{"formula": "α-cristobalite SiO2(101) with 4.9 single silanols per nm²", "case": "band of the Si-O stretch of OH bonded to Si (mixed with the motion of the slab's own bonds; 2 modes per cell) at the reacting site after the step O-H* + Si(nPr)Cl3 → O-SiCl3* + C3H8, 1.6 nm² cell", "xc": "rev-vdW-DF2", "remark": "not checked against measurements; the product may have lower forms", "infrared band strength per cell for out-of-plane polarisation [km/mol]": 21}